{"compound": "Mo substituting for Al at the Σ9 (221)[1-10] symmetric tilt grain boundary in CsCl-type NiAl", "system": "substituting for Al 2.2 Å from the boundary plane, one solute atom per 0.74 nm²", "method": "r2SCAN", "remark": "not checked against measurements", "E_seg relative to a substitutional site in bulk NiAl (negative if bound) [eV]": -0.92}
{"compound": "sulfur substituting for nickel at the coincidence interface of NiAl(110) with N-terminated wurtzite-type AlN(000-1)", "system": "one solute per 0.93 nm² of interface, lattice-matched at 8:11 surface cells with a 12.4° twist, mismatch strain of 3.7% and -2.7% taken up by AlN", "method": "RPBE", "remark": "not checked against measurements; an idealized interface, with no sites tried inside the AlN; the solute relaxes over 1 Å off that site", "solute segregation energy to the energetically preferred site from a substitutional site in bulk NiAl (negative if bound) [eV]": -2.96}